* Ca3Ir3Si8 (No. 216): r2SCAN magnetisation μ0M 0.022 T, electron spin polarisation at εF 17 %
* Ba2BiMnTe5 (No. 36): r2SCAN+rVV10 magnetisation μ0M 0.15 T, electron spin polarisation at εF 100 %